First-principles data

Crystal; Symmetry; Method; Remark; Magnetic moment per atom [μ_B/atom]
Ba12Cr10O25(BO3)2; P-6m2; r2SCAN+U; the magnetic order is undecided; 0.01
KAgTe; P4/nmm; r2SCAN+rVV10; -; 0.00
NaYF4; P3; r2SCAN; -; 0.00
CdSiSb2; I-42d; r2SCAN+rVV10; -; 0.00
GdNi2P2; I4/mmm; r2SCAN; -; 0.00
SrLa2MnS5; I4/mcm; r2SCAN; -; 0.00
Cu2GaSe2Br; I-4m2; r2SCAN+rVV10; -; 0.00
LiSi; I41/a; r2SCAN; -; 0.00